Computed values

With PBEsol+SOC, we obtain for the (001) surface of rock-salt AlAs (Fm-3m) (5.2 Å film) a work function of 5.06 eV.

With PBE, we obtain for the (11-20) surface of PdNiSeTe (P3m1) (5.9 Å film) a work function of 4.75 eV.

Calculations on the (11-20) surface of Zr2CN (R-3m) (6.5 Å film) with optB88-vdW yield a work function of 3.52 eV.

With r2SCAN, we obtain for the point defect I_{Te} (6-fold site) in a sheet of SnBi2Te4 (25% I) (remark: doubtful) a work function of 3.94 eV.

Calculations on a sheet of 1T-CrTe2 (P-3m1) (4 layers) with r²SCAN+rVV10 yield a work function of 5.49 eV.

With WC, we obtain for a (100)-oriented D023-ZrGa3 surface (6.0 Å film) a work function of 4.09 eV.

With PBE, we obtain for the (100) surface of CeFeCoGe2 (I-4m2) (6.0 Å film) (remark: doubtful) a work function of 3.79 eV.

Calculations on a sheet of ZrMoS4 (Cm) (2 layers) with PBE yield a work function of 6.09 eV.